First-principles data

formula  symmetry  system  functional  remark  result
amorphous Si3N4 with 4.3 NH2 and 4.3 NH per nm²  -  HfCl4 adsorbed on a full inhibitor layer of dichlorodimethylsilane (bound by SiMe2Cl2 + H* → SiC2H6Cl* + HCl; 2.6 per nm²), less one molecule per cell,, 1.16 nm² cell  r2SCAN+rVV10  one patch of a glass that a learned potential made; the slab has a lower form  shortest distance from the molecule's Cl to the surface's H 2.13 Å; shortest distance from the molecule's Hf to the surface's N 2.34 Å; height of the precursor's Hf above the undisturbed layer's top heavy atom -0.4 Å; net Bader charge of the adsorbed molecule -0.12 e
gas-phase DEA reaction ReOCl + e⁻ → ReCl + O⁻  -  -  B2GP-PLYP-D3(BJ)//ωB97X-D3(BJ)  not checked against measurements; a ground state's spin is unsure  thermochemical threshold energy at 0 K 5.45 eV
aqueous cleavage of the Si-H bond of SiH(SiH3)2-H (a cluster model of silicon) by water (helped by ethylenediamine)  -  3 added explicit waters, c(etchant) = 1 mol/L, along the associative path  r2SCAN-D4/SMD//B3LYP-D4  this method missed its lab check; the change with temperature is unreliable  log10 of the Eyring rate per bond in s⁻¹ (80 °C, 1 mol/L of etchant) 1.4
decomposition of surface-bound CCO to surface-bound C2 and oxygen adatom on Rh(211)  -  -  harmonic transition-state theory on optB88-vdW//rev-vdW-DF2  the same calculation in rev-vdW-DF2 missed its lab check on barriers  log10 of the forward rate constant in s⁻¹ (200 °C) -6.8; log10 of the forward rate constant in s⁻¹ (300 °C) -3.5; log10 of the forward rate constant in s⁻¹ (400 °C) -1.2; log10 of the backward rate constant in s⁻¹ (300 °C, per site at unit coverages) -2.6
single Sr atom on suspended single-layer 1H-WS₂ with one V_S in the top face  -  at the top of the penetration barrier  r2SCAN+rVV10  -  deformation energy of the sheet 8.24 eV
aqueous cleavage of the Si-Cl bond of Si(SiH3)3-Cl (a cluster model of silicon after a halogen's etch) by water (helped by NH4⁺)  -  3 additional explicit water molecules, 1 M etchant, direct pathway without adduct formation  ωB97M-V/SMD//B3LYP-D4  this method missed its lab check; the change with temperature is unreliable  Gibbs energy barrier at 80 °C (largest rise from the reactants or any minimum reached first) 57.6 kJ/mol; log10 of the Eyring rate per bond in s⁻¹ (80 °C, 1 mol/L of etchant) 4.4
conversion of surface-bound AlH(N(CH₃)₃) to surface-bound Al(N(CH₃)₃) plus one H adatom on the aluminum/cobalt-terminated (110) face of CoAl  -  -  RPBE//rev-vdW-DF2  -  activation barrier from the adsorbed reactant 0.04 eV
iridium monosilicide (IrSi)  Pnma, orthorhombic  Oᵢ diffusion, along [010], where transport is fastest, 1 bar O₂ atmosphere, treated as an ideal dilute solution without compound formation  PBEsol + harmonic transition-state theory on rescaled r2SCAN geometries and vibrations  not checked against measurements; one hop wasn't confirmed by a DFT saddle, so a barrier may be higher  log10 of the permeability in atoms/(m s) (100 °C) 13.2; log10 of the permeability in atoms/(m s) (400 °C) 15.0; log10 of the permeability in atoms/(m s) (800 °C) 15.8